Calculated properties

Compound  Symmetry  Case  Theory  Remark  Result
fluorite-type AuGa2  -  (111) facet, 7.0 Å thick layer  r²SCAN  -  electronic DOS in a window of about ±0.2 eV centered on the Fermi energy 0.388 states/eV per atom
Ta8Nb5  No. 2  (100) facet, 5.2 Å thick layer  r²SCAN  -  electronic DOS in a window of about ±0.2 eV centered on the Fermi energy 1.221 states/eV per atom
V4AuC2S  No. 187  (11-20) facet, 6.0 Å thick layer  GGA-PBEsol  -  electronic DOS in a window of about ±0.2 eV centered on the Fermi energy 0.950 states/eV per atom
Mg2RuGa  No. 194  (10-10) facet, 3.7 Å thick layer  GGA-PBEsol  -  electronic DOS in a window of about ±0.2 eV centered on the Fermi energy 0.411 states/eV per atom
Fe5PtPdNi3  No. 38  -  HSE  -  electronic DOS in a window of about ±0.2 eV centered on the Fermi energy 0.352 states/eV per atom; spin polarization near the Fermi level -46.34 %; maximum spin magnetic moment on a single atom 3.361 μB
NiAuSn2  No. 59  (100) facet, 7.7 Å thick layer  r²SCAN+rVV10  -  electronic DOS in a window of about ±0.2 eV centered on the Fermi energy 0.509 states/eV per atom
PdSn  -  (110) film, about 10 Å thick  r²SCAN  doubtful  electronic DOS in a window of about ±0.2 eV centered on the Fermi energy 0.344 states/eV per atom
Co5Ga6  No. 71  (001) facet, 6.0 Å thick layer  DFT-LDA  -  electronic DOS in a window of about ±0.2 eV centered on the Fermi energy 0.700 states/eV per atom
Rb4Hg2O  No. 12  (010) facet, 10.6 Å thick layer  DFT-LDA  -  electronic DOS in a window of about ±0.2 eV centered on the Fermi energy 0.545 states/eV per atom
ZrPd2Au  No. 139  (100) facet, 6.0 Å thick layer  HSE  -  electronic DOS in a window of about ±0.2 eV centered on the Fermi energy 0.621 states/eV per atom
Y3Au4Ga2  C2/m  -  HSE  -  electronic DOS in a window of about ±0.2 eV centered on the Fermi energy 0.403 states/eV per atom
Zr2TiGa2  No. 127  (100) facet, 3.5 Å thick layer  r²SCAN  -  electronic DOS in a window of about ±0.2 eV centered on the Fermi energy 0.768 states/eV per atom; spin polarization near the Fermi level -1.17 %; maximum spin magnetic moment on a single atom 1.657 μB
Cr5Fe3  No. 65  (010) facet, 3.9 Å thick layer  EV93  doubtful: the cells may be in different spin or electronic states, so their differences needn't come from the stated change  electronic DOS in a window of about ±0.2 eV centered on the Fermi energy 1.086 states/eV per atom; spin polarization near the Fermi level -24.23 %; maximum spin magnetic moment on a single atom 2.663 μB
tellurium  No. 221  (001) facet, 16.2 Å thick layer  DFT-LDA  -  electronic DOS in a window of about ±0.2 eV centered on the Fermi energy 0.621 states/eV per atom
K2MgCoH6  P-3m1  -  r²SCAN  -  electronic DOS in a window of about ±0.2 eV centered on the Fermi energy 0.298 states/eV per atom
SrPd2Sb2  No. 129  -  HSEsol  -  electronic DOS in a window of about ±0.2 eV centered on the Fermi energy 0.364 states/eV per atom
ScTiNi  No. 62  (001) facet, 7.3 Å thick layer  r²SCAN+rVV10  -  electronic DOS in a window of about ±0.2 eV centered on the Fermi energy 1.083 states/eV per atom
Y2Pt6P  No. 166  (10-11) facet, 14.0 Å thick layer  HSE  -  electronic DOS in a window of about ±0.2 eV centered on the Fermi energy 0.297 states/eV per atom
Fe7Ni2  -  (0001) film, about 7 Å thick ({111} on the underlying cubic axes), with Mn for the outermost Fe  HSE  -  electronic DOS in a window of about ±0.2 eV centered on the Fermi energy 0.274 states/eV per atom; spin polarization near the Fermi level -15.59 %; maximum spin magnetic moment on a single atom 4.363 μB
ScZrZn2  No. 123  (110) facet, 4.6 Å thick layer  r²SCAN+SOC  -  electronic DOS in a window of about ±0.2 eV centered on the Fermi energy 1.385 states/eV per atom
Sc6Ag5Sn  -  (001) film, about 7 Å thick ({110} on the underlying cubic axes)  v2-sregTM  -  electronic DOS in a window of about ±0.2 eV centered on the Fermi energy 1.073 states/eV per atom
Nb5WMn4  No. 123  (110) facet, 8.7 Å thick layer  optB88-vdW  -  electronic DOS in a window of about ±0.2 eV centered on the Fermi energy 0.871 states/eV per atom; spin polarization near the Fermi level -18.86 %; maximum spin magnetic moment on a single atom 2.386 μB
Ti5Nb  No. 38  -  r²SCAN  -  electronic DOS in a window of about ±0.2 eV centered on the Fermi energy 1.187 states/eV per atom
Sc4RhAu2Ag  No. 166  (10-10) facet, 5.4 Å thick layer  GGA-PBEsol  -  electronic DOS in a window of about ±0.2 eV centered on the Fermi energy 0.899 states/eV per atom